Calculated properties

r2SCAN gives beryllium substituting for indium in zinc blende InP (charge -1, atom: In with 4 P at 2.56 to 2.58 Å, 4.1 Å from the defect) a ground-state Bader charge of In of 0.81 e and a shift in the QTAIM atomic charge of In from its value in the defect-free crystal of -0.01 e.
r2SCAN predicts that the aluminum–zinc complex (Al_In–Zn_In) in bixbyite In2O3 (charge state -1, on the In site with 6 O neighbors at 2.18 Å and the In site with 6 O neighbors at 2.13–2.23 Å) has an average partial charge from Bader analysis of 2 indium atoms 2.8 Å away from the defect center of 1.92 e, an O Bader charge (one atom, 3.1 Å from the defect center) of -1.28 e, an O Bader charge (one atom, 3.4 Å from the defect center) of -1.37 e, an O Bader charge (one atom, 3.5 Å from the defect center) of -1.37 e, an O Bader charge (one atom, 3.6 Å from the defect center) of -1.28 e and an average partial charge from Bader analysis of 2 indium atoms 4.4 Å away from the defect center of 1.92 e.